Calculated properties

formula & case & method & shortest B–F bond length [Å] & d$_{max}$(B–F) [Å] & adsorbate–surface B–O bond length [Å] & height above the topmost non-hydrogen atom of the adsorbate-free surface [Å] \\
\hline
bare monoclinic HfO2(-111) & B atom (bonded to 3 F, and to O of the surface) of intact adsorbed BF3, coverage 0.76 per nm² & r2SCAN+rVV10 & 1.34 & 1.51 & 1.41 & 1.1 \\